First-principles data

formula; space group; case; functional; remark; result
CdPbS2; P3m1, trigonal; at 2 GPa; DFT-PBEsol; -; calculated electronic band gap 0.94 eV
tetragonal FeTe; P4/nmm; -; WC; doubtful: it includes the strain energy of another functional's geometry; relative total energy (P63/mmc phase taken as zero) -6.56 meV atom⁻¹
Ga2Al2Sb3P; P3m1; -1.5% biaxial strain in the (0001) plane; DFT-PBEsol; -; "a-axis length 4.143 Å; unit-cell parameter c 13.98 Å; density 4.714 g cm⁻³; average nearest-neighbor distance ⟨dNN⟩ 2.522 Å; shortest Al–neighbor distance in the first coordination shell 2.479 Å; longest Al bond length in the first coordination shell 2.676 Å"
TiTa; Pmmn; -; DFT-r2SCAN; -; V/N 17.8 A^3/atom